Computed values

Within DFT (r2SCAN), Si3N4 (P2/m) is found to have a net magnetic moment of 0.00 μB/atom. Ga2O3 (Pbcn) was studied in G0W0 with spin-orbit coupling, where its calculated band gap equals 4.82 eV. In experiments on Ga2O3 (β, C2/m), the band gap is 4.85 eV. Within r2SCAN+rVV10, Ti2GeSe (Pmma) is found to have a shear modulus of 66 GPa and a Young's modulus of 164 GPa. The (104) surface of MgPdSe2 (P42/mmc) was studied in DFT (r2SCAN) (remark: perhaps lowered by a distortion), where its surface energy equals 0.63 J/m2. Ra2LaSbO6 (Fm-3m) was studied in hybrid DFT (HSE06), where its calculated least direct gap equals 5.47 eV and its calculated band gap with spin-orbit coupling equals 5.47 eV. CsCaIBr2 (I4/mcm) was studied in r2SCAN0, where its formation energy equals -2.20 eV/atom. In5Al7N7 (Cm) was studied in DFT (r2SCAN), where its density equals 5.13 g/cm³, its energy above competing phases equals 44 meV/atom, its cohesive energy equals 4.88 eV/atom and its states at Fermi level equals 0.11 per eV per atom. Within DFT (r2SCAN), the (11-23) surface of GaAl2GeSiAs3 (R3m) (remark: may be polar) is found to have a surface energy of 1.03 J/m2. PbSn9O20 (P2/m) was studied in hybrid DFT (HSE06), where its calculated band gap equals 2.47 eV. Pd3Al4 (R-3m) was studied in DFT (r2SCAN), where its formation energy equals -0.81 eV/atom. Within r2SCAN+rVV10, Ga3Al2O6(AsO4) (Pmn21) is found to have a volume of 12.2 Å³/atom. Be4AlSi2C4N (P3m1) was studied in HSE06 with spin-orbit coupling, where its calculated band gap equals 2.13 eV. IrSiTe (Pbca) was studied in r2SCAN+rVV10, where its bulk modulus equals 151 GPa. Hf13TaAs14 (P63) was studied in DFT (r2SCAN), where its volume equals 19.6 Å³/atom. Within DFT (r2SCAN), Ti2GaC MAX phase (P63/mmc) is found to have a net magnetic moment of 0.00 μB/atom. Within DFT (LDA), Ta4SeS (P4/nmm) is found to have a shear modulus of 60 GPa and a Young's modulus of 152 GPa.